AM05+SOC gives RbKSe5 in Cm (remark: doubtful: it includes the strain energy of another functional's geometry) an E_form of -0.58 eV/atom.
r2SCAN+D3(BJ) gives double perovskite Cs2NaInBr6 an E_form of -1.82 eV/atom.